Simulation summary

the gas-phase dissociation AlMe2(iPr)⁺ → AlMe(iPr)⁺ + CH3; ωB97M-V//ωB97X-D3(BJ) (remark: not checked against measurements); energy of dissociation at 0 K: 1.62 eV
the gas-phase dissociation NbF4(NHMe)⁻ → NbF4⁻ + NHMe; ωB97M-V//ωB97X-D3(BJ) (remark: not checked against measurements); energy of dissociation at 0 K: 3.26 eV
gas-phase dissociation Mg(iPr)Cl⁻ → Mg(iPr)⁻ + Cl; ωB97M-V//ωB97X-D3(BJ) (remark: not checked against measurements); energy of dissociation at 0 K: 4.48 eV
gas-phase dissociation SnHMe⁻ → SnH + CH3⁻; ωB97M-V//ωB97X-D3(BJ) (remark: not checked against measurements); energy of dissociation at 0 K: 3.16 eV